Calculated properties

Crystal & Symmetry & Case & Method & Remark & Result \\
\hline
the reaction MoCp(CO)(NO)* → MoCp(NO)* + CO* on Mo(111) & - & - & harmonic transition-state theory on r2SCAN+rVV10//rev-vdW-DF2 & the same calculation in rev-vdW-DF2 missed its lab check on barriers; a reactant or product has no intact minimum; further bonds break past the saddle & log10 k_f(200 °C) in s⁻¹ 12.9; log10 k_f(300 °C) in s⁻¹ 12.8; log10 k_f(400 °C) in s⁻¹ 12.7 \\
Si–Cl bond rupture by F⁻(aq) in the post-halogen-etch silicon model cluster Si(SiH₃)₃–Cl & - & 1 further explicit water, etchant at 1 mol/L, associative path & ωB97M-V/SMD//B3LYP-D4 & this method missed its lab check; rough, as its top isn't a saddle; with so few waters the separated reactants lie too high, so the etchant seems too reactive & largest free energy barrier at 25 °C measured from the reactants or any preceding minimum 41.4 kJ mol⁻¹; per-bond log10 TST rate (rate in s⁻¹) for 1 M etchant at T = 25 °C 5.5 \\
one Rh atom on free-standing pristine monolayer 1H-TaS2 & - & where it lands, in a periodic sheet of 48 atoms & rev-vdW-DF2 & - & work function of the atom-bearing side 5.85 eV \\
amorphous Al₂O₃ film surface with an areal OH density of 7.2/nm² & - & reaction [C5HF6O2]* + MoCl5 → Cl* + [C5HF6O2]MoCl4* at a full inhibitor layer of hexafluoroacetylacetone (enol) (bound by Hhfac + OH* → C5HO2F6* + H2O; 2.7 per nm²), supercell area 1.11 nm², p_gas = 10 Pa & transition-state theory on r2SCAN+rVV10 & not checked against measurements; from a constrained structure, not a true saddle; one patch of a glass that a learned potential made; the final products' energy is unknown; the slab has a lower form; with estimated vibrations & log₁₀ of the net reaction rate per surface site (s⁻¹) at 250 °C, side reactions ignored -32.7; log₁₀ of the net reaction rate per surface site (s⁻¹) at 400 °C, side reactions ignored -26.0; log₁₀ of the net reaction rate per surface site (s⁻¹) at 550 °C, side reactions ignored -21.7 \\
amorphous InGaZnO₄ with a low mass density of 5.24 g cm⁻³ & - & Zn atom (bonded to 4 O; 2.27 Å from the defect) at an O vacancy holding one H (charge +1; as H on metal; the missing O was bonded to 2 In and 2 Zn; nearest metals In at 2.0 Å, Zn at 2.2 Å, In at 2.2 Å, Zn at 2.3 Å and Ga at 3.4 Å) & r²SCAN & not checked against measurements; a learned potential made the glass; without the cell's charged background, about 0.2 eV higher per unit of positive charge; with the core hole its sign may differ & Zn 1s BE shift (initial state only) vs. mean Zn BE of the defect-free film 0.89 eV; Zn 1s binding energy shift without final-state effects, relative to the same atom in the absence of the defect 0.74 eV \\
reaction CH* → C* + H* on Ni/Si-terminated NiSi(010) (axes b < a < c) & - & - & r2SCAN+rVV10//rev-vdW-DF2 & not checked against measurements & ΔE_rxn (species adsorbed separately) 0.38 eV \\
SiCl₃N(CH₃)₂* → N(CH₃)₂* + SiCl₃* on Si-terminated tetragonal MoSi₂(112) & - & - & RPBE//rev-vdW-DF2 & a lower path, on which other bonds change too, may exist; only an estimate, as no saddle converged & E_a,app (from the gas-phase reactant) 1.30 eV \\
bis(1-dimethylamino-2-methyl-2-propoxo)nickel adsorbed on bare Cu(111) & - & molecular adsorption, coverage 0.67 nm⁻² & rev-vdW-DF2 & the same calculation in r2SCAN+rVV10 missed its lab check; partly dissociated, with a bond stretched by over 18% & adsorption energy (negative if bound) -1.31 eV \\
gas-phase dissociative ionization e⁻ + YMe2(OH) → YMe2 + OH⁺ + 2 e⁻ & - & - & B2GP-PLYP-D3(BJ)//ωB97X-D3(BJ) & not checked against measurements & thermochemical threshold at 0 K 18.34 eV \\
amorphous SiO₂ film surface with an areal OH density of 4.1/nm² & - & tetrakis(dimethylamido)zirconium adsorbed on a full inhibitor layer of bis(dimethylamino)dimethylsilane (bound by SiMe2(NMe2)2 + H* → SiC4H12N* + C2H7N; 2.1 per nm²), less one molecule per cell,, supercell area 1.45 nm², p_gas = 10 Pa & transition-state theory on HSE06-D3(BJ)//r2SCAN+rVV10 & not checked against measurements; one patch of a glass that a learned potential made; the reference layer relaxed to a lower form; the slab has a lower form; with estimated vibrations & log10 of the fractional coverage of physisorbed or chemisorbed intact molecules in equilibrium with the gas at 250 °C, not counting reactions -7.0 \\
A-La₂O₃ & - & Mn at the La position, total spin moment of 2 μB in the +2 charge state and 3 μB in the +1 charge state & HSE06 + one-dimensional multiphonon theory & one charge is never the lowest (negative U); the carrier changes its orbital on the way; from an extrapolated curve; other routes probably dominate; such values missed their lab check badly, and real capture can be far faster & electron capture cross-section σ_n at 300 K via direct multiphonon emission, defect charge q = +2 before capture 1.2e-23 cm²; electron capture cross-section σ_n at 450 K via direct multiphonon emission, defect charge q = +2 before capture 4.6e-22 cm²; nonradiative electron capture coefficient at 300 K, direct multiphonon emission, for a center initially in charge state +2 1.4e-16 cm³/s; thermal activation energy of σ_n near 300 K, electron capture at q = +2 0.22 eV \\
ZrF₄ (β polymorph), (100) surface & - & reaction ZrI2* + F* + HI(g) → ZrI3* + HF(g) at a top Zr atom (originally bonded to 6 F), surface unit cell of 1.54 nm² & rev-vdW-DF2//r2SCAN+rVV10 & not checked against measurements & ΔE of ligand uptake 1.35 eV \\
zinc blende SiC & - & Zr at the C position, neutral charge state, relaxed off-site Zr, interstitial-vacancy-like configuration & PBEsol (partly with r2SCAN force constants) + T-matrix & not checked against measurements; from a small supercell, whose images affect the defect strongly & ν_res for phonon scattering 2.8 THz \\
tetragonal ordered Ge₀.₂₅Si₀.₇₅ & P-4m2, no. 115 & B interstitial, ordered phase of the alloy & r²SCAN & this charge state isn't settled & nearest-neighbor B-Si distance (charge state -1) 1.98 Å \\
NiAl(110) (clean surface) & - & surface Ni atom (bonded to 6 Al and 4 Ni, and to Mo of the adsorbate; 0.2 Å below the adsorbate-free surface's top heavy atom) beside reacted MoOCl4 (split into Cl3MoO (on Al and Ni) and Cl (on Al and Ni)), surface concentration Γ = 1.08 nm⁻² & r2SCAN+rVV10 & other products may be lower & minimum Ni–Al bond length 2.35 Å; maximum Ni–Al bond length 2.63 Å; Ni-Ni bond length (min) 2.69 Å; Ni-Ni bond length (max) 3.03 Å; nickel–molybdenum bond distance to the adsorbate 2.26 Å \\
Si0.5Ge0.5(100)-(2×1), with one H on each dimer atom & - & reaction Ge-H* + SiH3Me → Ge-SiH2Me* + H2 (SiH3Me = methylsilane), 1.22 nm² cell, gas at 10 Pa & transition-state theory on optB88-vdW//r2SCAN+rVV10 & r2SCAN+rVV10 missed its lab check on sticking probabilities; one random arrangement of the alloy & log₁₀ of the net reaction rate per surface site (s⁻¹) at 150 °C, side reactions ignored -16.3; log₁₀ of the net reaction rate per surface site (s⁻¹) at 250 °C, side reactions ignored -12.9; log₁₀ of the net reaction rate per surface site (s⁻¹) at 350 °C, side reactions ignored -10.5; log₁₀ of the net reaction rate per surface site (s⁻¹) at 450 °C, side reactions ignored -8.7 \\